Q: What does r2SCAN+rVV10 give for the antipolar Pbca phase of HfO$_2$ with Sc substituted on 6.25% of the cation sites and 1.56% of the O sites vacant for charge compensation (film constrained in plane to the (111) net of the polar phase, biaxially strained by -3%, own lowest-energy orientation, alloy modeled by one Hf$_{30}$Sc$_2$O$_{63}$ SQS)?
A: The effective coordination number of Sc is 6.3, the mean bond length of Sc is 2.113 Å, the effective coordination number of Hf is 6.7, the mean bond length of Hf is 2.109 Å, the effective coordination number of O is 3.4 and the mean bond length of O is 2.109 Å.